DFT results

Within TM, Ge replacing C (next to 2 Hf, 1 Mo and 3 Zr) in HfZr₂MoC₄ (P1̄) (substitution level 1/16) (remark: doubtful: it includes the strain energy of another functional's geometry) is found to have a substitution energy E_sub of 3.08 eV.